Task: estimate the hybrid DFT (HSE06) result for C on Al's site next to Si on Al's site in α-Al2O3 [R-3c] (in its lowest form at each charge) (remark: not checked against measurements).
Answer: relaxation volume of the defect with charge +2, electron chemical potential at the VBM -1.2 Å³, charge-state +2 relaxation volume, Fermi level pinned to the conduction band edge 15.2 Å³, sensitivity of the defect formation energy to biaxial tensile strain in the (001) plane, charge state +2, electron chemical potential at the VBM 335 meV/% and formation energy strain slope, uniaxial tension ∥ [100], q = +2, E_F − E_VBM = 0 117 meV/%

Task: estimate the DFT (r2SCAN) result for Si on C's site next to Ti on Si's site in 4H-SiC [P63mc] (in its lowest form at each charge) (remark: not checked against measurements).
Answer: relaxation volume ΔV_rel of the 0 charge state 19.0 Å³, slope of the defect formation energy versus biaxial strain in the (001) plane (tensile positive) for charge state 0 -636 meV/% and slope of defect formation energy vs. axial tensile strain, uniaxial stress in the [100] direction, q = 0 -254 meV/%